According to r²SCAN+rVV10, K3ThCl7 (space group Cm) has an electron effective mass mn* (density of states) of 17 mₑ, an effective density of states at the conduction band edge at 300 K of 1.8e+21 cm⁻³, an energy distance from the lowest conduction band to the next of 0.09 eV, a hole mass of 3.2 mₑ, a mdh* of 3.6 mₑ and an effective DOS Nv (T = 300 K) of 1.7e+20 cm⁻³.